Q: What does r2SCAN+D3(BJ)-ATM give for Li2AgAuS2 [C2/m]?
A: The volume per atom is 19 Å³ per atom.

Q: What does rSCAN give for Ba2AlNbO6 [Fm-3m]?
A: The volume per atom is 13 Å³ per atom.

Q: What does PET-OMat-S (machine-learned potential) give for SrCa2Si [P4/mmm]?
A: The volume per atom is 35 Å³ per atom.

Q: What does r2SCAN+D3(BJ)-ATM+SOC give for TiNb2Sn [P42/mmc]?
A: The volume per atom is 18 Å³ per atom.

Task: estimate the r2SCAN+SOC result for Y4Au3Li [P4/mmm].
Answer: volume per atom 24 Å³ per atom

Task: estimate the r2SCAN+rVV10 result for Pb4ZnS4Se [R3m].
Answer: volume per atom 25 Å³ per atom

Task: estimate the DFT-PBEsol result for TaW2CN2 [Amm2].
Answer: volume per atom 10 Å³ per atom

Task: estimate the HISS result for WIrNiSi3 [Pmm2].
Answer: volume per atom 15 Å³ per atom

Task: estimate the GAM result for LaIrNi [P-6m2].
Answer: volume per atom 21 Å³ per atom

Q: What does optB88-vdW give for Cd2HgSeTe2 [C2]?
A: The volume per atom is 30 Å³ per atom.

Task: estimate the DFT-HSE06 result for Mg2GaSi [C2].
Answer: volume per atom 19 Å³ per atom

Q: What does PET-OMat-S (machine-learned potential) give for ZrNbAs [I4/mmm]?
A: The volume per atom is 19 Å³ per atom.